Computed values

bare In0.5Ga0.5As(110), surface Ga atom (bonded to 3 As, and to O of the adsorbate; 0.6 Å below the adsorbate-free surface's top heavy atom) beside intact adsorbed MoO2Cl2, coverage 0.69 per nm²
functional: r²SCAN on r²SCAN+rVV10 geometries
remark: the alloy is an ordered stand-in
Bader effective charge of gallium in the ground state: 0.86 e
Q_Bader of Ga (final state, incl. core-hole charge): 0.84 e

wurtzite GaN, complex formed by an O-on-N substitution and a Cd-on-Ga substitution (O_N–Cd_Ga), charge 0
functional: r2SCAN meta-GGA
mean QTAIM charge q(Ga) of 2 atoms 4.1 Å from the centre of the defect: 1.62 e

cubic GaAs, complex formed by a S-on-As substitution and a N-on-As substitution (S_As–N_As), charge +1
functional: r2SCAN meta-GGA
Bader charge on a single Ga atom at 4.3 Å from the defect centre: 0.75 e
mean QTAIM charge q(As) of 2 atoms 4.4 Å from the centre of the defect: -0.67 e
Bader charge on a single As atom at 5.2 Å from the defect centre: -0.67 e